Simulation summary

With r²SCAN+rVV10, we obtain for Rh2NiAl4 (space group R-3m, no. 166) a formation energy of -0.9 eV/atom.